We ran transition-state theory on rev-vdW-DF2//r²SCAN+rVV10 (no better than guessing on published processes) on the initial uptake of tetraisopropoxohafnium after the inhibitor bis(dimethylamino)dimethylsilane (100 Pa; a full layer wherever it stays) on clean W(110) vs. a-Si$_{3}$N$_{4}$ bearing 4.3 NH$_{2}$/nm² and 4.3 NH/nm² (precursor pressure at the surface 10 Pa) (remark: this method missed its lab check on sticking probabilities; first steps on ideal surfaces, not a film's selectivity; one patch of a glass that a learned potential made; the slab has a lower form; this approach missed its lab check on selectivity; uptake on W(110) may be too high) and found that its log10 of the uptake rate ratio of W(110) to Si$_{3}$N$_{4}$ at 150 °C is -16.8, its log10 of the uptake rate ratio of W(110) to Si$_{3}$N$_{4}$ at 250 °C is -14.1 and its log10 of the uptake rate ratio of W(110) to Si$_{3}$N$_{4}$ at 350 °C is -11.9.